{"formula": "RhF₆(ads) on (Al,Rh)-terminated RhAl(110) with C₂H₅(ads) already present at 4.0 nm⁻²", "case": "1.01 nm² cell", "xc": "rev-vdW-DF2", "remark": "this method missed its lab check on clean surfaces; the layer rearranges into a higher form than its reference, and a lower one may exist; an adsorbed state may be short-lived; it may split as it lands", "adsorption energy E_ads (negative = bound) [eV]": -6.78}
{"formula": "TiN", "sg": "Fm-3m", "case": "ordered alloy with V on 1 of 8 Ti sites, neutral Ti7VN8 cell of symmetry Fm-3m, in tension along [100], other stresses relaxed", "xc": "r2SCAN", "volume change at 1% tensile strain [%]": 0.7, "volume change at 2.5% tensile strain [%]": 1.6, "volume change at 5% tensile strain [%]": 3.4, "volume change at 7.5% tensile strain [%]": 5.1, "volume change at 10% tensile strain [%]": 6.8, "volume change at 12.5% tensile strain [%]": 8.6}
{"formula": "gas-phase dissociative ionization e⁻ + BMe2(StBu) → BMe(StBu)⁺ + CH3 + 2 e⁻", "xc": "CCSD(T)//ωB97X-D3(BJ)", "remark": "not checked against measurements", "Eth (thermochemical, 0 K) [eV]": 10.20}
{"formula": "F-terminated α-Al₂O₃(0001) (15.3 F/nm²)", "case": "ligand transfer F* + TiCl4 → Cl* + TiFCl3, which hands Cl to a top Al atom (originally bonded to 3 O and 3 F; already with 1 Cl in place of as many F), 1.37 nm² cell", "xc": "transition-state theory on rev-vdW-DF2//r2SCAN+rVV10", "remark": "r2SCAN+rVV10 missed its lab check on barriers; a higher saddle may lie on the way; a surface atom is also pulled from its site; the products lie above the transition state", "log10(rate/s⁻¹) per free site, from the gas at 1 Torr and 150 °C": -16.2, "log10(rate/s⁻¹) per free site, from the gas at 1 Torr and 250 °C": -12.6, "log10(rate/s⁻¹) per free site, from the gas at 1 Torr and 350 °C": -10.1, "log10(k/s⁻¹) from the adsorbed state at 150 °C": -8.2, "log10(k/s⁻¹) from the adsorbed state at 250 °C": -4.0, "log10(k/s⁻¹) from the adsorbed state at 350 °C": -1.2}
{"formula": "an O vacancy near the interface of amorphous ZrO2 on amorphous SiO2", "case": "3.0 Å into the amorphous ZrO2 from interface 2, at a site bonded to 4 Zr, Fermi level at the VBM of amorphous ZrO2, against O2 molecules", "xc": "HSE06", "remark": "one site in one model; not checked against measurements", "formation energy of the defect with charge q = +1 [eV]": 1.44, "formation energy of the defect with charge q = 0 [eV]": 5.83}
{"formula": "antipolar Pbca phase of Hf₀.₅Zr₀.₅O₂ with Ba substituted on 3.12% of the cation sites and 1.56% of the O sites vacant for charge compensation", "case": "clamped to the polar phase's (001) plane at -3% biaxial strain, in its own lowest orientation, one quasi-random Zr16Hf15BaO63 cell", "xc": "r2SCAN", "remark": "not checked against measurements", "pseudocubic lattice parameter, shortest axis [Å]": 4.903, "bpc (apc ≤ bpc ≤ cpc) [Å]": 5.130, "long-axis lattice parameter of the pseudocubic cell [Å]": 5.321}
{"formula": "rutile titanium dioxide", "case": "Ir replacing Ti (IrTi), charge +2, spin 3/2, about D2h symmetry, nucleus: O with 3 Ti at 1.93 to 2.00 Å, 3.5 Å from the atom with the most spin, mean of 4 alike", "xc": "r2SCAN on HSE06 geometries", "Voronoi spin population of the atom [electrons]": 0.010}
{"formula": "(100)-oriented Si₀.₅Ge₀.₅ with a bare surface (tilted dimers, p(2×2) superstructure)", "case": "N atom (bonded to 3 Si, and to Si of the surface) of intact adsorbed trisilylamine, coverage 0.82 per nm²", "xc": "r2SCAN ΔSCF on r2SCAN+rVV10 geometries", "remark": "not checked against measurements; one random arrangement of the alloy; at best metastable, as a reacted form is lower", "ΔEB(N 1s) relative to N bound to 3 Si in SiH₃(NSi₂H₆)(g) [eV]": 0.28, "N 1s XPS shift due to initial-state effects, relative to N with 3 bonded Si neighbors in SiH₃(NSi₂H₆) vapor [eV]": 2.53, "screening contribution to the N 1s binding energy shift with respect to N bound to 3 Si atoms in gaseous SiH₃(NSi₂H₆) [eV]": -2.25}
{"formula": "the reaction SiHCl3* → SiCl3* + H* on Si-terminated tetragonal WSi2(112) precovered with 6.4 Br per nm²", "case": "1.24 nm² cell", "xc": "harmonic transition-state theory on rev-vdW-DF2", "remark": "this method missed its lab check on clean surfaces' barriers; the layer has a lower arrangement that the search missed; the barrier may be too high, as the path starts above the reactants' lowest state; the surface itself rearranges; the layer rearranges into a higher form than its reference, and a lower one may exist; may be too fast, as any rise to the separated fragments isn't counted", "base-10 logarithm of the reaction probability per incident gas molecule at 300 °C, if not blocked by the layer": -14.4}
{"formula": "amorphous mixed oxide of indium, gallium and zinc in the atomic proportions 5:1:6", "case": "O atom (neighbours Ga at 1.92 Å (which has 5 O), Zn at 1.96 Å (4 O), In at 2.09 Å (4 O); 2.94 Å from the defect) at an O vacancy with one H 3.5 Å away (charge 0; as H on metal; the missing O was bonded to 3 In; the metals nearest to the vacant site are In at 2.0 Å, In at 2.3 Å, In at 2.5 Å, In at 2.8 Å and Zn at 3.4 Å)", "xc": "LAK on r2SCAN geometries", "remark": "a learned potential made the glass; it may ionize in a larger cell; this form is never the stable one in HSE06", "s contribution to the local spin moment in the PAW sphere [electrons]": 0.004, "l = 1 projected spin population in the atom's PAW augmentation sphere [electrons]": 0.046}
{"formula": "4H-silicon carbide", "sg": "P6₃mc", "case": "F–Mg complex (Fᵢ–Mg_{Si}), 4H polytype, charge 0, spin 1/2, on the quasi-cubic site of Si, about Cs symmetry, nucleus: C with 4 Si at 1.86 to 1.89 Å, 2.92 Å from the atom with the most spin, mean of 2 alike", "xc": "HSE06", "¹³C hyperfine tensor eigenvalue with the smallest absolute value [MHz]": 3.03, "intermediate-magnitude principal value of the ¹³C hyperfine tensor [MHz]": 3.28, "largest-magnitude principal value of the ¹³C hyperfine tensor [MHz]": 10.5, "core spin-polarisation contribution to the ¹³C Fermi contact term [MHz]": -2.13}
{"formula": "bare C54-TiSi2(001)", "case": "surface Ti atom (bonded to 8 Si, and to O of the adsorbate; 0.1 Å above the adsorbate-free surface's top heavy atom; one of 2 alike) beside intact adsorbed Ti(OiPr)4, coverage 0.64 per nm²", "xc": "PBEsol ΔSCF on r2SCAN+rVV10 geometries", "remark": "its lab check passed, but had no case like this; the thin slab distorts; the surface is metastable, as it has a lower form; its calibration, in a metal, may not carry over", "Ti 2p3/2 core-level binding energy relative to EF (calibrated against one experimental peak) [eV]": 454.19}
{"formula": "HfO₂:(Al,W) in the polar Pca2₁ phase, on 6.25% and 3.12% of cation sites respectively", "case": "stress-free, one quasi-random Hf29Al2WO64 cell, single domain, axis 1 the long one and 3 along the polarization as counted from fluorite", "xc": "HSE06", "remark": "not checked against measurements", "d33,f with in-plane substrate clamping, along c [pm/V]": -5.45}
{"formula": "SiHF₃* dissociation to SiHF₂* + F* at the (111) surface of platinum", "xc": "r2SCAN+rVV10//rev-vdW-DF2", "remark": "not checked against measurements", "reaction energy for separately adsorbed reactants and products [eV]": 0.97}
{"formula": "o-hafnium oxide", "sg": "Pca2₁", "case": "Y–Mg complex (YHf–MgHf), in its lowest form at each charge", "xc": "HSE06", "remark": "not checked against measurements", "Ω_rel at q = 0 [Å3]": 7.7}
{"formula": "perovskite BaTiO₃ with 4 K at Ba sites and 4 Ta at Ti sites among 8 formula units", "case": "one quasi-random cell, stress-free, space group Cc, pseudocubic axes a ≤ b ≤ c", "xc": "PBEsol", "remark": "not checked against measurements; the cell is polar, so this may be a frozen ferroelectric's response; includes local shifts around the defects", "polarization estimated from nominal ionic charges [μC/cm²]": 12.3}
{"formula": "bixbyite yttrium oxide", "case": "vacancy–Ca complex (VO–CaY), charge 0, spin 1/2, on the Y site with 6 O at a mean 2.28 Å, about C1 symmetry, nucleus: O with 4 Y at 2.25 to 2.32 Å, 4.54 Å from the atom with the most spin", "xc": "PBEsol on HSE06 geometries", "a_iso(¹⁷O) [MHz]": -8.76, "electron–nuclear dipolar coupling constant T for ¹⁷O (A∥ = A_iso + 2T) [MHz]": -2.05, "eQV_zz/h at the ¹⁷O nucleus [MHz]": 0.54, "Voronoi spin population of the atom [electrons]": 0.035}
{"formula": "Co_Ni defect at the Σ9 (221)[1-10] symmetric tilt GB in CsCl-type NiAl", "case": "1.35 solute atoms per nm²", "xc": "PBEsol + Landauer transport", "remark": "the same calculation in r2SCAN missed its lab check on pure metals' clean boundaries; a lower structure may exist; the solute hardly binds there; the solute's site lies off the boundary plane; what a magnetic solute adds depends strongly on the functional; the functionals differ on the solute's moment; may not be converged; its magnetic state is unsure", "solute contribution to the specific grain boundary resistance [fΩ m²]": 0, "specific resistance (resistance × area) [fΩ m²]": 1.06, "⟨R⟩, average electron reflection probability [%]": 53.0, "area-normalized Landauer conductance [×10¹⁵ S/m²]": 0.4997}
{"formula": "F⁻-induced Si–Sn bond scission in the SiGeSn model cluster SiH₂(OH)-SnH₃ in water", "case": "3 further explicit waters, etchant at 1 mol/L, associative path", "xc": "PBE0-D3(BJ)/SMD//B3LYP-D4", "remark": "this method missed its lab check; rough, as its top isn't a saddle", "Gibbs free energy barrier at 25 °C (largest rise from the reactants or any preceding minimum) [kJ/mol]": 40.1, "log10 of the Eyring rate constant per bond (s⁻¹) at 25 °C and 1 M etchant": 5.8}
{"formula": "sinoite (disilicon dinitride oxide)", "case": "Zr at an interstitial site (Zrᵢ), in the lowest form on its migration path", "xc": "PBEsol", "remark": "not checked against measurements", "charge-state +2 relaxation volume, Fermi level pinned to the valence band edge [Å3]": -2.0, "relaxation volume in charge state +2 with the Fermi level at the conduction band minimum [Å3]": 18.7}
{"formula": "Ge₄SeS₃", "sg": "P-1", "case": "C replacing S (CS), an ordered alloy, on the 2i site with 3 Ge neighbours at a mean 2.43 Å, in the growth that favours it most, with chemical potentials relative to the elements of 0 eV for C and -0.6 eV for S", "xc": "r2SCAN+rVV10 with HSE06 band edges", "remark": "not checked against measurements", "ΔEf(q = +4) with the Fermi energy at the VBM [eV]": 3.82, "ΔEf(q = +3) with the Fermi energy at the VBM [eV]": 4.02, "ΔEf(q = +1) with the Fermi energy at the VBM [eV]": 3.86, "ΔEf(q = 0) with the Fermi energy at the VBM [eV]": 3.60, "ΔEf(q = -1) with the Fermi energy at the VBM [eV]": 3.80, "ΔEf(q = -2) with the Fermi energy at the VBM [eV]": 4.26}
{"formula": "bare W(110)", "case": "Si atom (bonded to N and 3 C) of intact adsorbed trimethyl(pyrrolidino)silane, coverage 0.88 per nm²", "xc": "r2SCAN+rVV10", "r(Si-N) [Å]": 1.82, "smallest bond length d(Si–C) [Å]": 1.86, "length of the longest silicon–carbon bond [Å]": 1.88, "vertical distance above the highest heavy atom of the adsorbate-free surface [Å]": 3.6}
{"formula": "amorphous In-Ga-Zn oxide (In:Ga:Zn = 1:4:1)", "case": "H atom (neighbours Ga at 1.56 Å (which has 3 O); nearest O at 2.57 and 2.72 Å) at an O vacancy holding two H (charge +2; as one H on metal and a hydroxyl; the missing O was bonded to 3 Ga; nearest metals Ga at 1.5 Å, Zn at 2.9 Å, Ga at 3.0 Å, Ga at 3.0 Å and Ga at 3.0 Å)", "xc": "HSE06 on r2SCAN geometries", "remark": "such values missed their lab check, which had only other elements; a learned potential made the glass; includes a lasting rearrangement of the glass", "²H quadrupolar coupling constant (C_Q) [MHz]": 0.076, "asymmetry parameter η of the electric field gradient tensor": 0.04}
{"formula": "N-covered Si(100) at 3.4 N atoms/nm², starting from the clean p(2×2) buckled-dimer surface", "case": "1.18 nm² cell", "xc": "r2SCAN+rVV10", "remark": "a rebuilt layer, which a real surface needn't reach", "broken back-bond count per simulation cell": 6}
{"formula": "β-Si₃N₄(0001) terminated with 6.0 NH₂ and 6.0 NH groups per nm²", "case": "reaction N-SiHCl2* + NH2 → N-SiHCl(NH2)* + Cl (ligand's substitution by a radical; following N-H* + SiHCl3 → N-SiHCl2* + HCl; the grafted Si is bonded to one NH of the surface), 1.50 nm² cell", "xc": "r2SCAN+rVV10", "remark": "not checked against measurements; a barrierless path may exist; a higher saddle may lie on the way; a lower path may exist; an electron probably moves on adsorption; the surface has already gained unpaired spins", "activation barrier relative to the adsorbed state [eV]": 1.13}
{"formula": "dissociation of adsorbed CH₃OH into adsorbed CH₃O and H on O-precovered Ir(111) (9.7 O atoms per nm²)", "case": "1.03 nm² cell", "xc": "harmonic transition-state theory on RPBE//rev-vdW-DF2", "remark": "the barrier may be too high, as the path starts above the reactants' lowest state; the layer rearranges into a higher form than its reference, and a lower one may exist; the search may have missed a lower arrangement of the layer", "base-10 logarithm of the reaction probability per incident gas molecule at 300 °C, if not blocked by the layer": -17.9}
{"formula": "sodium chloride", "sg": "Fm-3m", "case": "in tension along [110], other stresses relaxed", "xc": "r2SCAN", "tensile stress (true) at 15% extension [GPa]": 4.36, "tensile stress (true) at 17.5% extension [GPa]": 4.79, "tensile stress (true) at 18.1% extension [GPa]": 4.88, "tensile stress (true) at 18.8% extension [GPa]": 4.97, "tensile stress (true) at 20% extension [GPa]": 5.12}
{"formula": "gas-phase dissociation ZnCl2(SMe2) → ZnCl(SMe2) + Cl", "xc": "CCSD(T)//ωB97X-D3(BJ)", "remark": "not checked against measurements", "energy required to break the bond at T = 0 K [eV]": 4.64}
{"formula": "N/F anion-codoped Pca21 Hf₀.₅Zr₀.₅O₂, N on 3.12% and F on 3.12% of the anion sublattice", "case": "stress-free, one quasi-random Hf16Zr16O60N2F2 cell, uniform polarization reversal with the polar and spacer layers swapping roles", "xc": "r2SCAN", "remark": "not checked against measurements", "energy barrier for polarization reversal [meV per formula unit]": 75.7, "energy of the switched state referenced to the as-built state, dopants staying on the same sites [meV per formula unit]": 47.6, "ferroelectric polarization Ps along c, half of the total reversal 2P_s [μC/cm²]": 47.9}
{"formula": "hydrogen interstitial (H_i) in amorphous In-Al oxide with In:Al = 2:1", "case": "Fermi level at the conduction band minimum, against ½H2", "xc": "HISS", "remark": "a learned potential made the glass; not checked against measurements", "formation energy spread (1σ) over sites at charge +1 [eV]": 0.17, "site-to-site standard deviation of the defect formation energy (q = -1, hydride only for q = -1) [eV]": 0.29}
{"formula": "reactant complex of the gas-phase protolysis Mo((CH3)3CN)2(N(CH3)2)2 + CH3CH(CH3)OH → Mo(CH3CH(CH3)O)((CH3)3CN)2(N(CH3)2) + HN(CH3)2", "case": "singlet", "xc": "r2SCAN-D4//ωB97X-D3(BJ)", "remark": "not checked against measurements", "enthalpy minus the summed enthalpies of the isolated reactants, all at 298 K [kJ/mol]": -32.6}
{"formula": "Pt₂Al₃ intermetallic", "sg": "P-3m1", "case": "free-standing (10-10) slab, 1.9 nm thick,, 16 atomic layers, both faces Al-terminated", "xc": "PBEsol on rescaled r2SCAN geometries", "N(EF) [states/(eV atom)]": 0.170}